First-principles data

When HfO2 (P21/c) is measured, the thermal conductivity is 1.14 W/(m K) (monoclinic).
Task: estimate the HSE06 (partly with r2SCAN force constants) + Boltzmann transport (3- and 4-phonon and isotope scattering) result for monoclinic hafnium oxide in P21/c (averaged over directions) (remark: not checked against measurements; the host's anharmonic force constants fit less well than usual).
Answer: 200 K lattice thermal conductivity 21.7 W m⁻¹ K⁻¹, 300 K lattice thermal conductivity 13.1 W m⁻¹ K⁻¹, 400 K lattice thermal conductivity 9.49 W m⁻¹ K⁻¹ and 600 K lattice thermal conductivity 6.31 W m⁻¹ K⁻¹

Task: estimate the HSE result for the P_Si-H_i complex in α-quartz silica (charge -1, spin 1/2, about C1 symmetry, nucleus: O with 1 Si at 1.59 Å and 1 P at 1.73 Å, 1.73 Å from the atom with the most spin) (remark: this charge is never the stable one).
Answer: ¹⁷O A-tensor eigenvalue of smallest magnitude -20.4 MHz, principal component of A(¹⁷O) with the second-largest magnitude -20.6 MHz, principal component of A(¹⁷O) with the largest absolute value -64.9 MHz and core spin-polarisation contribution to A_iso(¹⁷O) 11.5 MHz